DFT results

Calculations on zinc blende germanium carbide with GFN1-xTB (tight binding) yield an isotropic shear modulus μ (Hill approximation) of 108.5 GPa, a Young's modulus (Voigt–Reuss–Hill average) of 265.1 GPa, a ΔE relative to P3m1 of -4.41 meV atom⁻¹, a VRH Poisson's ratio of 0.222 and a calculated Vickers hardness (empirical relation) of 16.38 GPa.